Compound, System, Method, Change in the cation's energy on relaxing from the neutral's geometry [eV], Change in the anion's energy on relaxing from the neutral's geometry [eV]
gaseous Se(OEt), name: ethoxoselenium, ωB97M-V//ωB97X-D3(BJ), -0.21, -0.23